With r2SCAN+rVV10 shifted to the HSE06 gap, we obtain for β-GaSe [P6_3/mmc, hexagonal] a long-wavelength index of refraction of 2.67, a high-frequency dielectric constant of 7.12, an index of refraction at 589 nm of 2.89, a double refraction at long wavelengths of 0.054, a Δn(589 nm) of 0.035 and a photon energy at which the direct absorption coefficient reaches 1 μm⁻¹ of 2.13 eV. In experiments on it, the electronic permittivity is 5.76 (hexagonal, along c). In experiments on GaSe (phase not stated), the refractive index is 2.75 (single crystal, at 1547 nm) and the size of the birefringence is 0.376 (at 10600 nm).
With r2SCAN+rVV10 shifted to the HSE06 gap, we obtain for K2In3GaBr6 [C2/m] a long-wavelength index of refraction of 2.12, a high-frequency dielectric constant of 4.50, an index of refraction at 589 nm of 2.28, a double refraction at long wavelengths of 0.019, a Δn(589 nm) of 0.017 and a photon energy at which the direct absorption coefficient reaches 1 μm⁻¹ of 2.65 eV.